ωB97M-V/C-PCM//B3LYP-D4 run on water-induced Al–Sb bond scission in aqueous Al(OH)2(H2O)-SbH2 (a molecular model of AlSb), 3 further explicit waters, in pure water, hydrolysis (remark: this method missed its lab check; the change with temperature is unreliable; the metal has fewer neighbors than in many solids, so may react far more easily than its film; the metal may hold too few waters; ωB97M-V's barriers on metals are below measured ones) finished: log10 of the Eyring rate constant per bond (s⁻¹) in pure water at 80 °C = 8.8, log10 of the Eyring rate constant per bond (s⁻¹) in pure water at 160 °C = 9.3